Calculated properties

r2SCAN meta-GGA run on Cd3Mg2STe4 in Cm (remark: doubtful) finished: directional harmonic mean hole mass ⟨1/mh*⟩⁻¹ = 0.361 m_0
mTASK run on barium selenide BaSe in P63/mmc finished: directional harmonic mean hole mass ⟨1/mh*⟩⁻¹ = 0.641 m_0
mTASK run on magnesium carbide Mg2C3 in Pnnm (remark: doubtful) finished: directional harmonic mean hole mass ⟨1/mh*⟩⁻¹ = 1.248 m_0
TASK run on LaSc3As4S4 in Pm finished: directional harmonic mean hole mass ⟨1/mh*⟩⁻¹ = 0.442 m_0